Simulation summary

According to DFT-PBEsol, Y$_2$Al$_4$InGaN$_8$ in C2/m, monoclinic has an average bond length from In to its 6 closest atoms of 2.291 Å and an average bond length from Ga to its 6 closest atoms of 2.234 Å.
According to DFT-PBE, YInSc$_4$AlN$_7$ in Imm2, orthorhombic has an average bond length from In to its 6 closest atoms of 2.316 Å.